r²SCAN run on CsCl-type RuSi in Pm-3m, dilute Ti solute (remark: it replaces Si; with a chemical potential of -1.3 eV for the replaced atom) finished: heat of solution from its element = -2.38 eV
r²SCAN run on ordered TiGe₀.₂₅Si₀.₇₅ in P2₁/m, dilute B_Si center (remark: with a chemical potential of -0.27 eV for the replaced atom) finished: heat of solution from its element = 0.28 eV
r²SCAN run on β-Sn, isolated Cu solute atom (remark: it replaces Sn) finished: heat of solution from its element = 0.70 eV, change of volume = -16.0 Å³ per solute atom, strongest binding with a neighbouring vacancy = -0.09 eV
r²SCAN run on Al1 Hf3 N1 in Cmcm, isolated Bi solute atom (remark: it replaces Al; with a chemical potential of -1.05 eV for the replaced atom) finished: heat of solution from its element = -0.08 eV
r²SCAN run on rock-salt TaC, isolated Mo solute atom (remark: it replaces Ta; with a chemical potential of -1.38 eV for the replaced atom) finished: heat of solution from its element = 0.03 eV
r2SCAN+rVV10 run on Sb3 Tb4 in I4̄3d, isolated Mn solute atom (remark: it replaces Sb; with a chemical potential of -2.51 eV for the replaced atom) finished: heat of solution from its element = 0.75 eV
r²SCAN run on Ge2 V1 in P6₂22, isolated Ga solute atom (remark: it replaces Ge; with a chemical potential of 0.0 eV for the replaced atom) finished: heat of solution from its element = -0.22 eV
r²SCAN run on epsilon-W₂C, isolated Ru solute atom (remark: it replaces W; with a chemical potential of 0.0 eV for the replaced atom) finished: heat of solution from its element = 0.56 eV
r²SCAN run on Bi1 O2 Y2 in I4/mmm, isolated Al solute atom (remark: it replaces Y; with a chemical potential of -2.72 eV for the replaced atom) finished: heat of solution from its element = -0.04 eV
r²SCAN run on D019 WCo₃ in P6₃/mmc, isolated Ge solute atom (remark: it replaces Co; with a chemical potential of 0.0 eV for the replaced atom) finished: heat of solution from its element = 0.15 eV
r²SCAN run on vasilite (Pd₁₆S₇), dilute Zr_Pd center (remark: with a chemical potential of -0.08 eV for the replaced atom) finished: heat of solution from its element = -3.46 eV
r²SCAN run on Ga1 Rh1 Th1 in P6̄2m, isolated Mo solute atom (remark: it replaces Rh; with a chemical potential of -1.51 eV for the replaced atom) finished: heat of solution from its element = 0.95 eV
r²SCAN run on Cu4 Mg1 Y1 in F4̄3m, isolated S solute atom (remark: it replaces Mg; with a chemical potential of -0.33 eV for the replaced atom) finished: heat of solution from its element = -0.97 eV
r²SCAN run on WFe₂ Laves phase, isolated S solute atom (remark: it replaces Fe; with a chemical potential of 0.0 eV for the replaced atom) finished: heat of solution from its element = 0.25 eV
r²SCAN run on Pd3Si in Pnma, dilute P solute (remark: it replaces Si; with a chemical potential of -2.33 eV for the replaced atom) finished: heat of solution from its element = -1.95 eV
r²SCAN run on Bi1 Ni1 in Cmcm, isolated Mn solute atom (remark: it replaces Ni; with a chemical potential of 0.0 eV for the replaced atom) finished: heat of solution from its element = 0.02 eV
r²SCAN run on Ge2 W1 in I4/mmm, isolated P solute atom (remark: it replaces Ge; with a chemical potential of 0.0 eV for the replaced atom) finished: heat of solution from its element = -0.18 eV
r²SCAN run on Au1 Ca1 In2 in Cmcm, isolated Al solute atom (remark: it replaces In; with a chemical potential of -0.26 eV for the replaced atom) finished: heat of solution from its element = -0.15 eV
r²SCAN run on Pd3S in Cmcm, dilute Ni solute (remark: it replaces Pd; with a chemical potential of -0.06 eV for the replaced atom) finished: heat of solution from its element = 0.17 eV
r²SCAN run on Ba1 Nb4 O6 in P4/mmm, isolated Cu solute atom (remark: it replaces Nb; with a chemical potential of -0.21 eV for the replaced atom) finished: heat of solution from its element = 2.63 eV
r²SCAN run on Al3TiN4 in Pm-3m, dilute Co solute (remark: it replaces Al; with a chemical potential of -2.23 eV for the replaced atom) finished: heat of solution from its element = -1.24 eV
r²SCAN run on bcc Nb, isolated La solute atom (remark: it replaces Nb) finished: heat of solution from its element = 1.87 eV, heat of solution at saturation = 1.87 eV, change of volume = 8.6 Å³ per solute atom, strongest binding with a neighbouring vacancy = 1.53 eV
r²SCAN run on Al4 Sr1 in I4/mmm, isolated W solute atom (remark: it replaces Al; with a chemical potential of -0.2 eV for the replaced atom) finished: heat of solution from its element = 1.07 eV
r²SCAN run on rock-salt YAs in Fm-3m, dilute Mn solute (remark: it replaces Y; with a chemical potential of -3.63 eV for the replaced atom) finished: heat of solution from its element = 0.39 eV
r²SCAN run on Al1 Fe1 in P4/mmm, isolated Cu solute atom (remark: it replaces Fe; with a chemical potential of -0.19 eV for the replaced atom) finished: heat of solution from its element = -0.30 eV
r²SCAN run on tetragonal WSi₂, isolated Pd solute atom (remark: it replaces W; with a chemical potential of -0.94 eV for the replaced atom) finished: heat of solution from its element = 1.14 eV
r²SCAN run on CsCl-type NiAl, isolated Au solute atom (remark: it replaces Ni; with a chemical potential of -0.83 eV for the replaced atom) finished: heat of solution from its element = 0.37 eV
r²SCAN run on ZrRhSn in P-62c, dilute Cu solute (remark: it replaces Rh; with a chemical potential of -1.32 eV for the replaced atom) finished: heat of solution from its element = 0.05 eV
r²SCAN run on ordered Sn₀.₂₅Ge₀.₇₅ in P4̄m2, dilute B_Ge center (remark: with a chemical potential of 0.0 eV for the replaced atom) finished: heat of solution from its element = 1.10 eV
r²SCAN run on Al1 Er2 Ni2 in Immm, isolated Ca solute atom (remark: it replaces Er; with a chemical potential of -0.44 eV for the replaced atom) finished: heat of solution from its element = 0.43 eV
r²SCAN run on N4 Nb1 Ti3 in Pm3̄m, isolated Cu solute atom (remark: it replaces Nb; with a chemical potential of -1.65 eV for the replaced atom) finished: heat of solution from its element = 1.20 eV
r²SCAN run on bcc Ta, isolated Ir solute atom (remark: it replaces Ta) finished: heat of solution from its element = -2.08 eV, heat of solution at saturation = 0.09 eV, change of volume = -5.9 Å³ per solute atom, strongest binding with a neighbouring vacancy = 0.34 eV